{"compound": "Sc3N", "space_group": "P63/mcm", "method": "r²SCAN", "intrinsic resistivity at 300 K [μΩ cm]": 47.3}
{"compound": "TiNbCAs", "space_group": "P63mc", "method": "PBEsol", "intrinsic resistivity at 300 K [μΩ cm]": 23.1}
{"compound": "TaIrCoAl", "space_group": "P4mm", "method": "PBEsol", "intrinsic resistivity at 300 K [μΩ cm]": 15.8}
{"compound": "IrRuCu2Al4", "space_group": "Cmm2", "method": "r²SCAN", "intrinsic resistivity at 300 K [μΩ cm]": 20.6}
{"compound": "Mg6Ir2Au", "space_group": "P-3m1", "method": "PBEsol", "intrinsic resistivity at 300 K [μΩ cm]": 19.1}
{"compound": "TiNbSnC", "space_group": "P63mc", "method": "PBEsol", "intrinsic resistivity at 300 K [μΩ cm]": 23.2}
{"compound": "Y3IrCu2Al3", "space_group": "P-62m", "method": "PBEsol", "intrinsic resistivity at 300 K [μΩ cm]": 89.6}
{"compound": "SrRhAl6", "space_group": "P4/mmm", "method": "PBEsol", "intrinsic resistivity at 300 K [μΩ cm]": 13.3}
{"compound": "ScZrZn2", "space_group": "Fm-3m", "method": "PBEsol", "intrinsic resistivity at 300 K [μΩ cm]": 48.0}
{"compound": "Ag2CuAl", "space_group": "P4mm", "method": "PBEsol", "intrinsic resistivity at 300 K [μΩ cm]": 5.5}
{"compound": "Pt3Li2", "space_group": "P-3m1", "system": "on the lattice of Pt3Ag2", "method": "PBEsol", "intrinsic resistivity at 300 K [μΩ cm]": 8.9}
{"compound": "WMoRuCo", "space_group": "Pmm2", "method": "PBEsol", "intrinsic resistivity at 300 K [μΩ cm]": 28.4}